Simulation summary

4H-SiC, Cl substitutional on C neighboring a B substitutional on C, 4H polytype, charge -1, spin 1/2, on the hexagonal site of C and the quasi-cubic site of C, about C1 symmetry, nucleus: C with 4 Si at 1.83 to 1.90 Å, 1.83 Å from the atom with the most spin; DD-PBE0 on HSE06 geometries; isotropic ¹³C hyperfine coupling constant: 24.2 MHz; dipolar part of the ¹³C hyperfine interaction, (A∥ − A<sub>iso</sub>)/2: 2.42 MHz; integrated spin magnetization in the atom's Voronoi volume: 0.034 electrons
cubic diamond (C), Ti at a substitutional site, charge +1, spin 1/2, about C1 symmetry, nucleus: C with 3 C at 1.46 to 1.53 Å and 1 Ti at 1.81 Å, 1.81 Å from the atom with the most spin, the higher in isotropic coupling's size of 2 such; PBEsol on HSE06 geometries; isotropic ¹³C hyperfine coupling constant: 6.57 MHz; dipolar part of the ¹³C hyperfine interaction, (A∥ − A<sub>iso</sub>)/2: 13.1 MHz; integrated spin magnetization in the atom's Voronoi volume: 0.101 electrons